CuCrTeO6 [No. 102] by r2SCAN+U => density 6.07 g/cm³, energy above competing phases 48 meV/atom, states at Fermi level 0.22 per eV per atom
barium hexafluorostannate [No. 148] by rev-vdW-DF2 => density 5.20 g/cm³, energy above competing phases -101 meV/atom